First-principles data

| Crystal | Symmetry | System | Method | Remark | Result |
|---|---|---|---|---|---|
| orthorhombic Cr1 Hf1 Si1 | Pnma, no. 62 | (010) slab, 5.1-Å-thick slab | r²SCAN | doubtful | work function 4.0 eV |
| PdAuSb2 | P-3m1 | (10-10) surface, 14.7 Å film | HSE | - | density of states within about 0.2 eV of the Fermi level 0.368 states/eV per atom |
| orthorhombic P1 V2 | Pnma, no. 62 | Mo at the vanadium position (Mo_V) (13-fold site), site fraction 1/16 | rMS-RPBEl | - | density of states within about 0.4 eV of the Fermi level 0.769 states/eV per atom |
| orthorhombic Al1 Cu1 S1 Te1 | I2_12_12_1, no. 24 | Cd at the Al position (CdAl), site fraction 1/8 | vdW-DF-cx | doubtful: it includes the strain energy of another functional's geometry | substitution energy 1.1 eV |
| TaNbP2 | Pc | - | MACE-MPA-0 (machine-learned potential) | - | shear modulus (Hill average) 122.1 GPa; Young's modulus (Hill average) 307.8 GPa; Poisson's ratio (Hill average) 0.260; longitudinal speed of sound in a polycrystal 6.473 km/s; transverse speed of sound in a polycrystal 3.684 km/s; elastic Debye temperature 489.0 K |
| orthorhombic LaS2 | - | (100) slab, 8.0-Å-thick slab | HSE | - | electron affinity 3.8 eV |
| orthorhombic P2 S3 | Pmn2_1, no. 31 | As at the P position (AsP), site fraction 1/16 | PBEsol+D3(BJ) | - | theoretical widest gap near the Fermi level 2.240 eV; theoretical gap between filled and empty levels 2.240 eV |
| Ti3TaAl2C2 | P3m1 | Hf substituting for Ti (site 2 of 3), 1 in 12 | HSE | - | substitution energy 0.4 eV |
| triclinic Al2 As1 Ga4 Sb5 | P1, no. 1 | In at the Ga position (InGa) (next to 4 Sb), site fraction 1/12 | r²SCAN | - | substitution energy 0.1 eV |
| tetragonal Ge2 Ir1 Mo2 Ni1 | P-4m2, no. 115 | - | r²SCAN | - | energy of formation 0.0 eV/atom |
| monoclinic K1 O3 Pd1 Sm1 | C2/m, no. 12 | (100) slab, 6.3-Å-thick slab | PBEsol+U+D3(BJ)-ATM | - | largest spin moment on one atom 4.925 μB |
| tetragonal Cr1 Ge1 O4 | I4_1md, no. 109 | (100) slab, 9.3-Å-thick slab | HSE | - | largest spin moment on one atom 2.439 μB |
| monoclinic Cd4 Se6 Si1 | Cc, no. 9 | In at the Si position (InSi), site fraction 1/4 | GGA-PBEsol | - | substitution energy 1.6 eV |
| monoclinic Al2 As3 Ga2 P1 | Cm, no. 8 | neutral vacancy on the Ga sublattice (VGa) (site 3 of 3), vs. pure elements, 32 atoms/cell | SevenNet-l3i5 (machine-learned potential) | - | defect formation energy 2.4 eV |
| tetragonal As1 Cu4 Ge3 La2 | P4mm, no. 99 | Bi at the Ge position (BiGe) (site 1 of 3), site fraction 1/9 | SG4 | - | density of states within about 0.4 eV of the Fermi level 0.317 states/eV per atom |
| Hf2CN4 | P-3m1 | (10-11) surface, 8.5 Å film | rMS-RPBEl | - | electron affinity 2.4 eV |
| Cd2Hg4STe5 | P3m1 | - | MN15 | - | theoretical widest gap near the Fermi level 1.117 eV; theoretical gap between filled and empty levels 1.117 eV |
| Ag3PSe4 | Pmn21 | Ge substituting for Ag (site 2 of 2), 1 in 12 | r²SCAN+rVV10 | - | substitution energy 1.1 eV |
| tetragonal F5 Mn1 Rb2 | P4/mmm, no. 123 | neutral interstitial H (H_i), 32-atom simulation cell | r²SCAN | - | largest shift of a host atom 0.580 Å |
| monoclinic Au2 Pd1 Zn6 | C2/m, no. 12 | - | r²SCAN | - | energy of formation -0.3 eV/atom |
| PtPd2Cu | Cmcm | (001) surface, 7.6 Å film | HSE12s | - | work function 5.2 eV |
| CuAuInAlTe4 | I-4 | - | r²SCAN+SOC | - | energy of formation -0.3 eV/atom |
| thoreaulite (Ta2SnO6) | - | Bi at the Ta position (BiTa), site fraction 1/8 | RS-DDH | - | theoretical widest gap near the Fermi level 1.592 eV; theoretical gap between filled and empty levels 1.592 eV |
| monoclinic Mo1 Nb1 Se4 | C2/m, no. 12 | two-dimensional crystal, number of layers: 3 | rVV10 | - | cleavage energy 0.5 J/m2 |